An O atom (bonded to 2 In and 1 Zn; to 2 In and 2 Zn without the defect; 1.32 Å from the defect) at interstitial H (charge -1; as a hydroxyl; nearest metals Ga at 2.3 Å, Zn at 2.4 Å, In at 2.7 Å, Zn at 2.8 Å and In at 2.9 Å) in amorphous In-Ga-Zn-O (In:Ga:Zn = 5:1:3) was studied in r2SCAN meta-GGA (remark: not checked against measurements; a learned potential made the glass; it may ionize in a larger cell; metals trap two of the electrons, and in HSE06 such forms are almost never as stable as charge +1; includes a lasting rearrangement of the glass; without the cell's charged background, about 0.2 eV higher per unit of positive charge; with the core hole its sign may differ), where its initial-state O 1s binding-energy shift (relative to its element's mean in the defect-free film) equals -0.08 eV and its initial-state O 1s binding-energy shift (relative to the same atom without the defect) equals 0.04 eV. Within r²SCAN on HSE06 geometries, aluminum-site hafnium neighboring aluminum-site lithium (Hf_Al–Li_Al) in aluminum nitride (charge +1, spin 1, about Cs symmetry, nucleus: Al with 4 N at 1.87 to 1.89 Å, 1.89 Å from the atom with the most spin, mean of 2 alike, the higher in isotropic coupling's size of 2 such) is found to have a quadrupole coupling eQVzz/h of ²⁷Al of 3.49 MHz and a net spin on the atom (in its Voronoi cell) of -0.004 electrons. a lone aluminum adatom at an A step on Al(111) whose edge has bismuth in every second site was studied in r²SCAN+rVV10 (remark: this method missed its lab check on metal adatoms; the adatom is metastable, as it's lower once it enters or rearranges the surface; the added element's arrangement is assumed), where its adsorption energy at the step's foot, from the free atom (negative if bound) equals -3.356 eV. Within r2SCAN meta-GGA, an O atom (bonded to 3 In; 2.68 Å from the defect) at interstitial H (charge -1; as H on metal; nearest metals In at 1.8 Å, In at 1.9 Å, In at 2.1 Å, Zn at 3.1 Å and In at 3.4 Å) in amorphous In-Zn-O with In:Zn = 5:1 (remark: not checked against measurements; a learned potential made the glass; the structure isn't a minimum in HSE06; usually not the lowest form at this charge; without the cell's charged background, about 0.2 eV higher per unit of positive charge; with the core hole its sign may differ) is found to have an initial-state O 1s binding-energy shift (relative to its element's mean in the defect-free film) of -0.12 eV and an initial-state O 1s binding-energy shift (relative to the same atom without the defect) of -0.09 eV. the aqueous cleavage of the Si-C bond of SiH-CH2 at a corner of the cage Si4(CH2)6, whose other corners bear H (a cluster model of SiC) by water (3 further explicit waters, in pure water, associative path) was studied in r²SCAN-D4/SMD//B3LYP-D4 (remark: this method missed its lab check; the change with temperature is unreliable), where its log10 of the Eyring rate per bond in s⁻¹ (80 °C, in pure water) equals -19.2 and its log10 of the Eyring rate per bond in s⁻¹ (160 °C, in pure water) equals -14.7. MoOF4* → MoF4* + O* on Mo(110) precovered with 10.7 CO/nm² (surface cell area 1.12 nm²) was studied in optB88-vdW//rev-vdW-DF2 (remark: the same calculation in rev-vdW-DF2 missed its lab check on clean surfaces' barriers; the barrier may be far too high, as the path may not begin at the reactant's lowest pose; the saddle has no imaginary mode on a rigid slab; any barrier to entering the layer is left out), where its energy of the transition state relative to the gas-phase reactant equals -0.38 eV. Within r²SCAN ΔSCF, a Ti atom (bonded to 5 N at 2.03 to 2.12 Å; 2.2 Å from the defect's centre; 2.1 Å into the electrode from the electrode's other outer plane) at an N vacancy (4.2 Å into the electrode from the electrode's outer plane) in a stack of TiN(001)/a-HfO2/TiN(001) stack (remark: atoms' shifts narrowly missed their lab check; one small model of the interface; the stack has a lower, rebuilt form) is found to have a core-level Ti 2p binding-energy shift (relative to the same atom without the defect) of -0.26 eV. Within RPBE//rev-vdW-DF2, the reaction Cu(P(CH3)3)(acac)* → Cu(P(CH3)3)* + acac* on Al-terminated θ-CuAl2(001) precovered with 2.7 CH3CH(CH2)CH3 per nm² (1.83 nm² cell, acac: acetylacetonate) (remark: the layer rearranges into a higher form than its reference, and a lower one may exist; the search may have missed a lower arrangement of the layer; no saddle, as the path falls straight to the products; the top lies below the separated reactants or products) is found to have an energy of the proposed path's top relative to the gas-phase reactant of -0.19 eV. An O atom (bonded to 2 Ga; 2.85 Å from the defect) at an O vacancy holding one H (charge -1; as H on metal; the missing O was bonded to 3 Ga; nearest metals Ga at 1.7 Å, Ga at 1.7 Å, Ga at 1.7 Å, Ga at 3.5 Å and Ga at 3.7 Å) in amorphous In-Ga-Zn-O (In:Ga:Zn = 1:4:1) was studied in r2SCAN meta-GGA (remark: not checked against measurements; a learned potential made the glass; metals trap two of the electrons, and in HSE06 such forms are almost never as stable as charge +1; without the cell's charged background, about 0.2 eV higher per unit of positive charge; with the core hole its sign may differ), where its initial-state O 1s binding-energy shift (relative to its element's mean in the defect-free film) equals -0.81 eV and its initial-state O 1s binding-energy shift (relative to the same atom without the defect) equals -0.69 eV. the reaction Ru(CH3)Cp(CO)2* → Ru(CH3)(CO)2* + (Cp)* on Ru(0001) precovered with 7.5 NH per nm² (surface cell area 1.59 nm²) was studied in RPBE//rev-vdW-DF2 (remark: the layer has a lower arrangement that the search missed; DFT didn't follow the whole path; an earlier saddle may be higher; the clean surface's value is doubtful; it binds differently on the clean surface), where its energy of the transition state less that on the clean surface, both relative to the gas equals 2.34 eV. A surface O atom (bonded to 2 Al, and to Al of the adsorbate; level with the adsorbate-free surface's top heavy atom) beside intact adsorbed AlMe3 on clean amorphous Al2O3 surface (coverage 0.90 × 10¹⁴ cm⁻²) was studied in r²SCAN+rVV10 (remark: one small patch, and a learned potential made the glass; at best metastable, as a reacted form is lower), where its shortest bond length O-Al equals 1.78 Å, its longest bond length O-Al equals 1.83 Å and its bond length O-Al (to the adsorbate) equals 1.80 Å. Nb on Ga's site in CuAu-I ordered InGaAs2 (space group P-4m2) (an ordered alloy, in its lowest form at each charge) was studied in r2SCAN meta-GGA (remark: not checked against measurements), where its transition level above valence band (+1/0) equals 0.30 eV, its pressure coefficient of the transition level's height above the valence band (+1/0) equals -5 meV/GPa and its pressure coefficient of the transition level's depth below the conduction band (+1/0) equals 101 meV/GPa. Ti(NMe2)4 adsorbed on hydroxylated β-Ga2O3(010), with 5.8 terminal OH and 5.8 bridging OH per nm² (coverage 0.73 per nm², reacted: TiC8H25N4 (with H from the surface, on O)) was studied in RPBE-D3//r²SCAN+rVV10 (remark: not checked against measurements; other products may be lower), where its reactive adsorption energy from the gas (negative if exothermic) equals -1.50 eV. Within r²SCAN+rVV10, a substrate-free film of 7 cation layers cut parallel to (0001) from a wurtzite-type GaN crystal (P63mc) (OH⁻/H⁺ adsorbed on the positive/negative polar surface, 3 of each per 2×2 supercell of area 35 Å²) (remark: not checked against measurements) is found to have a spacing between cation layers 1 and 2 (counted from the polarization's positive face) of 2.811 Å, a spacing between cation layers 2 and 3 (counted from the polarization's positive face) of 2.586 Å, a spacing between cation layers 3 and 4 (counted from the polarization's positive face) of 2.593 Å, a spacing between cation layers 4 and 5 (counted from the polarization's positive face) of 2.592 Å, a spacing between cation layers 5 and 6 (counted from the polarization's positive face) of 2.592 Å and a spacing between cation layers 6 and 7 (counted from the polarization's positive face) of 2.598 Å. Within HISS, interstitial Si near the interface of Si4O5N2 on Si(001) (in a-Si4O5N2, 0.3 Å from interface 1, nearest neighbours 1 N + 3 Si (q = +2) and 1 O + 2 Si (q = -2)) (remark: one site in one model; one charge is only metastable; includes a wider rearrangement of the stack; the defect moves or rebonds away from this site; a charge may be bound only by the small cell; the same calculation in HSE06 missed its lab check) is found to have a transition level above valence band of Si (-1/-2) of 1.93 eV. Within LAK on r²SCAN geometries, an In atom (bonded to 6 O; 3.70 Å from the defect) at an O vacancy holding one H (charge +1; as H on metal; the missing O was bonded to 1 In, 1 Ga and 2 Zn; nearest metals Ga at 1.9 Å, Zn at 2.3 Å, In at 2.5 Å, Zn at 2.6 Å and Ga at 3.2 Å) in amorphous In-Ga-Zn-O (In:Ga:Zn = 3:2:1) (remark: such values missed their lab check, which had only other elements; a learned potential made the glass; includes a lasting rearrangement of the glass) is found to have a quadrupole coupling C_Q of ¹¹⁵In of 288 MHz.